Formula  Space group  System  Method  Volume [Å^3/atom]
Ba2 I1 K1 O6  R3̄  under uniaxial strain of -0.8% in the [112̄0] direction  SevenNet-l3i5 (machine-learned potential)  17